* CsO2Cl (#63): AM05 calculated band gap 2.49 eV
* LuRhAu2 (P4/mmm), on the lattice of ScRhAu2: PBEsol+DMFT calculated band gap 0.00 eV
* VAu3 (R-3m): HSE06 calculated band gap 0.00 eV
* Na2HgSnS3Te (#8): r²SCAN calculated band gap 1.01 eV